Simulation summary

ThPb in Pm-3m / PBEsol / energy of formation: -0.23 eV/atom
NbW7 in P4/mmm / r²SCAN / density of states within about 0.2 eV of the Fermi level: 0.343 states/eV per atom
EuNi4Sb2 in R-3m / MACE-MPA-0 (machine-learned potential) / lowest optical phonon at the zone centre (negative if imaginary): 51.86 cm⁻¹
rock-salt InP, ε_biax = -0.5% in the (001) plane / PET-MAD-S 1.6 (machine-learned potential) / energy relative to the unstrained cell: 0.597 meV/atom / mean in-plane stress, positive in tension: -0.923 GPa
SrAgSn in P-6m2 / HSE06 / energy of formation: -0.55 eV/atom
TiTaRu2Si4 in P4mm / r²SCAN / volume: 14.7 Å³/atom
Sn4PtS10 in C2/m / r2SCAN+rVV10 / energy of formation: -0.58 eV/atom
Mn5CoNi in R3m, -2% biaxial strain in the (0001) plane / HSE06 / density of states within about 0.2 eV of the Fermi level: 0.777 states/eV per atom / energy relative to the unstrained cell: 16.95 meV/atom / mean in-plane stress, positive in tension: -14.21 GPa